Calculated properties

With PBEsol on r²SCAN geometries, we obtain for solute La atoms in copper dialuminide (I4/mcm) (rich limits set by the pure elements or spontaneous vacancies, ignoring other compounds) (remark: the same calculation in r2SCAN missed its lab check; this route is in doubt) an activation energy for Al-vacancy-mediated diffusion at equilibrium under Cu-rich conditions, referenced to the most stable site of 1.72 eV and an equilibrium activation energy Q for diffusion via Al vacancies in the Al-rich limit, measured from its lowest-energy site of 1.98 eV.

Calculations on dissolved Co in Ni2Al3 (P-3m1) (rich limits set by the pure elements or spontaneous vacancies, ignoring other compounds) with PBEsol on r²SCAN geometries (remark: the same calculation in r2SCAN missed its lab check; this route is in doubt) yield an activation energy for Al-vacancy-mediated diffusion at equilibrium under Ni-rich conditions, referenced to the most stable site of 3.59 eV and an equilibrium activation energy Q for diffusion via Al vacancies in the Al-rich limit, measured from its lowest-energy site of 7.22 eV.

Calculations on solute K atoms in Sc-Al compound ScAl (Pm$\bar{3}$m) (rich limits set by the pure elements or spontaneous vacancies, ignoring other compounds) with PBEsol on r²SCAN geometries (remark: the same calculation in r2SCAN missed its lab check; this route is in doubt) yield an activation energy for Al-vacancy-mediated diffusion at equilibrium under Sc-rich conditions, referenced to the most stable site of 3.19 eV and an equilibrium activation energy Q for diffusion via Al vacancies in the Al-rich limit, measured from its lowest-energy site of 5.99 eV.

With RPBE on r²SCAN geometries, we obtain for solute Ir atoms in ruthenium aluminide (Pm$\bar{3}$m) (rich limits set by the pure elements or spontaneous vacancies, ignoring other compounds) (remark: the same calculation in r2SCAN missed its lab check; this route is in doubt) an activation energy for Al-vacancy-mediated diffusion at equilibrium under Ru-rich conditions, referenced to the most stable site of 6.60 eV and an equilibrium activation energy Q for diffusion via Al vacancies in the Al-rich limit, measured from its lowest-energy site of 10.41 eV.

Calculations on solute Re atoms in purple plague (Fm$\bar{3}$m) (rich limits set by the pure elements or spontaneous vacancies, ignoring other compounds) with RPBE on r²SCAN geometries (remark: the same calculation in r2SCAN missed its lab check; a moment differs between the k-meshes; this route is in doubt) yield an activation energy for Al-vacancy-mediated diffusion at equilibrium under Au-rich conditions, referenced to the most stable site of 2.37 eV and an equilibrium activation energy Q for diffusion via Al vacancies in the Al-rich limit, measured from its lowest-energy site of 4.88 eV.

With r2SCAN, we obtain for solute In atoms in platinum dialuminide (Fm$\bar{3}$m) (rich limits set by the pure elements or spontaneous vacancies, ignoring other compounds) (remark: this method missed its lab check) an activation energy for Al-vacancy-mediated diffusion at equilibrium under Pt-rich conditions, referenced to the most stable site of 1.84 eV and an equilibrium activation energy Q for diffusion via Al vacancies in the Al-rich limit, measured from its lowest-energy site of 3.85 eV.

With r2SCAN, we obtain for solute Ca atoms in Ru-Al compound Ru$_2$Al$_3$ (I4/mmm) (rich limits set by the pure elements or spontaneous vacancies, ignoring other compounds) (remark: this method missed its lab check; this route is in doubt) an activation energy for Al-vacancy-mediated diffusion at equilibrium under Ru-rich conditions, referenced to the most stable site of 3.10 eV and an equilibrium activation energy Q for diffusion via Al vacancies in the Al-rich limit, measured from its lowest-energy site of 5.65 eV.

Calculations on dissolved Cr in NiAl (Pm-3m) (rich limits set by the pure elements or spontaneous vacancies, ignoring other compounds) with optB86b-vdW on r²SCAN geometries (remark: the same calculation in r2SCAN missed its lab check) yield an activation energy for Al-vacancy-mediated diffusion at equilibrium under Ni-rich conditions, referenced to the most stable site of 2.96 eV and an equilibrium activation energy Q for diffusion via Al vacancies in the Al-rich limit, measured from its lowest-energy site of 4.84 eV.